Calculated properties

Compound	Symmetry	lab value	Theory	Result
PdAl2	Fm-3m, No. 225	-	r²SCAN+rVV10	D_calc 5.22 g/cc; energy above the lowest-energy combination of other phases 50 meV atom⁻¹; cohesive energy E_c 4.59 eV/atom; electronic density of states at the Fermi level N(E_F) 0.36 per eV per atom
Se2Br2	Pbcn, No. 60	-	r²SCAN+rVV10	D_calc 4.17 g/cc; energy above the lowest-energy combination of other phases 22 meV atom⁻¹; cohesive energy E_c 2.17 eV/atom
LuYCu2S4	P3m1, No. 156	-	r2SCAN	D_calc 5.44 g/cc; energy above the lowest-energy combination of other phases 4 meV atom⁻¹; cohesive energy E_c 5.08 eV/atom
BaSi2-type BaGe2	-	density 5.14 g/cm³ (orthorhombic BaSi2 type)	r²SCAN+rVV10	D_calc 5.22 g/cc; energy above the lowest-energy combination of other phases -48 meV atom⁻¹; cohesive energy E_c 4.09 eV/atom